Simulation summary

Within r2SCAN + T-matrix and Boltzmann transport, gallium substituting for germanium (Ga_Ge) in zinc-blende Ge0.5Si0.5 in F-43m (ordered structure, -1 charge state, defect concentration 1×10²⁰ cm⁻³, electron-phonon scattering neglected) (remark: this method missed its lab check on dopants that give free carriers; the real, disordered material conducts heat much less well) is found to have a mean phonon scattering rate at 0.5 THz due solely to defect-induced IFC changes of 0.00093 ns⁻¹, a mean phonon scattering rate at 1 THz due solely to defect-induced IFC changes of 0.014 ns⁻¹, a mean phonon scattering rate at 1.5 THz due solely to defect-induced IFC changes of 0.077 ns⁻¹, a mean phonon scattering rate at 2 THz due solely to defect-induced IFC changes of 0.35 ns⁻¹, a mean phonon scattering rate at 3 THz due solely to defect-induced IFC changes of 10 ns⁻¹ and a mean phonon scattering rate at 4 THz due solely to defect-induced IFC changes of 9.5 ns⁻¹. m-ZrO2 (P21/c) (epitaxially strained to the (011) plane of the polar phase at -3% biaxial strain, in its own lowest-energy orientation) was studied in r2SCAN+rVV10, where its cell angle beta equals 97.8 degrees, its average volume per cation equals 35.41 Å³ and its average in-plane stress (positive = tensile, negative = compressive) equals 1.0 GPa. Si3Ge in the P-4m2 structure with 12.5% In occupancy of the Ge sublattice (1.5×10²¹ cm⁻³) (ordered alloy, periodic dopants in charge state q = 0, undoped lattice parameters from r2SCAN, w/o SOC) was studied in LAK on r2SCAN geometries (remark: not checked against measurements), where its energy of the conduction valley at 0.33 of the way from Γ to Z relative to the band edge (undoped host) equals 0.156 eV and its change on doping in the energy of the conduction valley at 0.33 of the way from Γ to Z relative to the band edge equals -0.013 eV. The recoil ejection of SiF3 from the surface of initially bare Si(100), with buckled dimers (p(2×2)), then modified (added HF: 6.8 per nm²) (kick along the outward normal to the group SiF3 as a whole, which has 1 Si-Si bond to the surface and whose Si lies 1.17 Å below the highest atom, 1.18 nm² cell at 0 K) was studied in r2SCAN molecular dynamics (remark: not checked against measurements), where its estimated residual outward kinetic energy of SiF3 after escape, for a recoil energy of 4.895 eV equals 0.27 eV.